thermal ALD of NiSi on Ni/Si-terminated NiSi(111) from Ni(CH2CHCH2)2, then SiH2Cl2, doses: 10 Pa for 2 s then 100 Pa for 10 s, with 5 s purges by a mean-field microkinetic model on rev-vdW-DF2 (worse than guessing on published processes) (remark: this model missed its lab check; growth from the precursor alone may be false; the model has no sink for the precursor's carbon, so any that stays limits growth; unlimited, CVD-like growth from an endless supply of gas, off the film's composition, with solid C favoured; the precursor alone deposits more if its residues can form a compound) -> net per-cycle Ni growth at 400 °C 3.9 atoms/nm², net per-cycle Si growth at 400 °C 0.00 atoms/nm²